1. yttrium molybdate (space group Pba2, #32), (100) surface, terminated by O (out of 4 O) over O, a half layer of Y2Mo2O2, 3 O (out of 4 O) and O, from the bulk band edges: DFT-r2SCAN E_vac − E_VBM 7.84 eV